DFT results

Formula  Case  Functional  Remark  log₁₀ of the reaction probability per gas-surface collision at 300 °C, without blocking by the layer
reaction RuCp2* → Ru(cyclo[CCHCHCHCH])(Cp)* + H* on Ru(10-15) precovered with 8.9 NH per nm²  1.69 nm² cell  harmonic transition-state theory on rev-vdW-DF2  this method missed its lab check on clean surfaces' barriers; any barrier to entering the layer is left out; may be too fast, as any rise to the separated fragments isn't counted  -1.5
decomposition of H₂O₂* to OOH* + H* over Rh(111) in the presence of coadsorbed cyclopentadienyl (Cp) at 1.9 nm⁻²  1.57 nm² cell  harmonic transition-state theory on r²SCAN+rVV10//rev-vdW-DF2  the same calculation in rev-vdW-DF2 missed its lab check on clean surfaces' barriers; any barrier to entering the layer is left out; the slab's lower magnetic state isn't used; may be too fast, as any rise to the separated fragments isn't counted; a reactant or product has no intact minimum; further bonds break past the saddle  -0.1